Calculated properties

PBE+D3(BJ) run on moncheite (platinum ditelluride), As substitutional on Te, 1 out of 18 finished: density of states within about 0.4 eV of the Fermi level = 0.340 states/eV per atom
DFT (PBEsol) run on Mg-Sc compound Mg2Sc (P63/mmc), neutral Mg-site vacancy, 24-site supercell finished: density of states within about 0.4 eV of the Fermi level = 1.084 states/eV per atom
DFT (PBE) run on Be-Pt compound Be12Pt (I4/mmm) finished: density of states within about 0.4 eV of the Fermi level = 0.152 states/eV per atom
DFT (PBE) run on WNbS3Te (P3m1), As substituting for S (site 3 of 3), 16.7% As (remark: doubtful) finished: density of states within about 0.4 eV of the Fermi level = 0.658 states/eV per atom
WC run on Zr3WRu2Si3 (zirconium tungsten ruthenium silicide) (Amm2) finished: density of states within about 0.4 eV of the Fermi level = 0.408 states/eV per atom
DFT (PBEsol) run on TaW2N3 (tantalum tungsten nitride) (R32), with +2% equibiaxial strain applied parallel to (0001) finished: density of states within about 0.4 eV of the Fermi level = 0.465 states/eV per atom
DFT (PBEsol) run on alpha-SnO (P4/nmm), neutral Sn interstitial, 32-atom cell finished: density of states within about 0.4 eV of the Fermi level = 0.163 states/eV per atom
DFT (PBE) run on Pb2Pd3As (lead palladium arsenide) (R-3m), neutral Pb-on-Pd antisite defect, 24-site supercell finished: density of states within about 0.4 eV of the Fermi level = 0.409 states/eV per atom